Computed values

At the r2SCAN meta-GGA level, anion-doped polar o-ZrO₂ with 3.12% of the anion sites occupied by N and 1.56% of the O sites vacant as charge compensation (Zr₃₂O₆₁N₂ supercell, cell shape and volume relaxed to zero stress) (remark: not checked against measurements) shows an average high-frequency dielectric constant ε_∞ of 5.12.